First-principles data

* BCoLaN (100) in #129, 9.2-Å-thick slab: MACE-MPA-0 (machine-learned potential) surface energy 1.7 J/m2
* P4Rh6Sc in #174, Pt on the Rh site (11-fold site), 1/18 substitution: DFT-LDA (remark: doubtful: it includes the strain energy of another functional's geometry) substitution energy 0.6 eV
* SiU (010) in #62, 5.2-Å-thick slab: BEEF-vdW net magnetic moment 0.9 μB/atom
* Sc3RuRh2Ga3 in P-62m, (10-10) surface, 18.9 Å film: r²SCAN+SOC work function 3.9 eV